Calculated properties

We ran r2SCAN with hybrid band edges on an amorphous Al₀.₇Tm₀.₃O₁.₅/1L-WSe₂ stack (remark: a learned potential made the glass; this method failed its lab check; 4f levels left out) and found that its CBO (Al₀.₇Tm₀.₃O₁.₅ relative to WSe₂) is 1.728 eV and its VBO (WSe₂ relative to Al₀.₇Tm₀.₃O₁.₅) is 3.062 eV.
When RuO₂ deposited on Si(111) is calculated with r2SCAN with HSE06 band edges (remark: this method failed its lab check), the electron injection barrier is 0.32 eV and the hole injection barrier is 0.80 eV.
When the V₃Ti–amorphous Al₂O₃ interface is calculated with DFT-r2SCAN (remark: a learned potential made the glass; this method failed a lab check: effective work function on HfO₂), the effective work function is 3.800 eV.
We ran r2SCAN+rVV10 with HSE06 band edges on the Y₂GeO₅(10-1) (C2/c)/Ba₂ZnAs₂(010) (Ibam) interface and found that its VBO (Y₂GeO₅ relative to Ba₂ZnAs₂) is -4.04 eV and its CBO (Y₂GeO₅ relative to Ba₂ZnAs₂) is 0.71 eV.
When the PbSe(100) (Fm-3m)/HfO₂(111) (Fm-3m) interface is calculated with r2SCAN+rVV10 with HSE06 band edges, the VBO (PbSe relative to HfO₂) is 2.78 eV.
We ran r2SCAN+rVV10 on a bilayer with BiITe on top of ZrNCl and found that its interlayer binding energy per unit area is 11.20 meV Å⁻², its interlayer distance d is 3.577 angstrom and its dipole-induced potential step at the interface is 0.063 eV.
When YGa6 on GaSb(001) is calculated with DFT-r2SCAN, the specific interfacial energy is -0.07 J/m².
We ran r2SCAN with HSE06 band edges on TaGe₂ deposited on ZnSe(001) (remark: this method failed a lab check: a barrier's change between two contacts on one III–V crystal; this method failed a lab check: a barrier's change between two nitrides or other such compounds on Si or Ge) and found that its electron injection barrier is 1.29 eV and its hole injection barrier is 1.00 eV.